DFT results

cubic HfN(100) deposited on orthorhombic ZnSb(010)
functional: r²SCAN+rVV10
remark: this method failed a lab check: work of separation
interface separation energy: 1.39 J/m²

a-Al2O3 covered by largely disordered Ir3Pb
functional: r2SCAN meta-GGA
remark: a learned potential made the glass; this method failed its lab check
effective gate work function φm,eff: 4.693 eV